Computed values

When one adsorbed F atom on an Re(0001) substrate is calculated with r²SCAN+rVV10, the adatom–Re bond length (shortest) at the lowest-barrier diffusion transition state is 2.27 Å, the transition-state height above the clean surface's topmost atom, for the lowest-barrier hop is 1.69 Å, the Bader charge in the transition state (TS) of the easiest hop is -0.70 e and the abs(ms) of the adatom from Hirshfeld partitioning, saddle point of the lowest-barrier hop is 0.00 μ_B.